{"formula": "RbSbS2", "sg": "P-1", "xc": "r2SCAN+rVV10", "remark": "without LO-TO splitting", "top optical phonon [cm-1]": 351}
{"formula": "Ba3Mg2As4", "sg": "C2/m", "xc": "r2SCAN+rVV10", "remark": "without LO-TO splitting", "top optical phonon [cm-1]": 276}
{"formula": "TaW7", "sg": "Im-3m", "xc": "DFT (r2SCAN)", "remark": "without LO-TO splitting", "top optical phonon [cm-1]": 228}
{"formula": "Ba3 O2 S1", "sg": "P-3m1", "xc": "DFT (r2SCAN)", "remark": "without LO-TO splitting", "top optical phonon [cm-1]": 355}